Within r²SCAN, ordered GaP0.5As0.5 (space group #164) (lattice parameters set to Al2PAs values) is found to have an average DOS within approximately ±0.4 eV of the Fermi level of 0.315 states/eV per atom.
ordered Mg0.25Cd0.75Se0.75Te0.25 (space group #38) was studied in r2SCAN-L, where its ΔEf equals -0.81 eV per atom.
D022 ZrAl3 (space group I4/mmm) was studied in r²SCAN, where its average DOS within approximately ±0.2 eV of the Fermi level equals 0.320 states/eV per atom, its ⟨vF⟩ equals 6.405 10⁵ m/s, its VRH shear modulus G equals 90.91 GPa, its E_VRH equals 213.8 GPa, its elastic stiffness constant C11 equals 200.4 GPa and its elastic stiffness constant C12 equals 91.93 GPa. Experimentally, ZrAl3 (tetragonal, I4/mmm) has a Young's modulus of 196 GPa.
Rh2Ta (space group #12) was studied in OFR2 (remark: doubtful: it includes the strain energy of another functional's geometry), where its ΔEf equals -0.55 eV per atom.